DFT results

| compound | case | theory | remark | log10 of the ratio of the uptake rate on W(110) to that on SiO₂ at 150 °C | log10 of the ratio of the uptake rate on W(110) to that on SiO₂ at 250 °C | log10 of the ratio of the uptake rate on W(110) to that on SiO₂ at 350 °C |
|---|---|---|---|---|---|---|
| pair of bare W(110) and, as its reference, amorphous SiO₂ with 4.1 OH/nm² | initial uptake of HfCl4 after the inhibitor butanoic acid (100 Pa; a layer with a one-molecule gap in each cell wherever it stays), p_precursor = 10 Pa | transition-state theory on r2SCAN+rVV10 (no better than guessing on published processes) | this method missed its lab check on sticking probabilities; first steps on ideal surfaces, not a film's selectivity; one patch of a glass that a learned potential made; the slab has a lower form; this approach missed its lab check on selectivity; uptake on SiO2 is rough; uptake on W(110) is rough | 0.0 | 0.0 | 0.0 |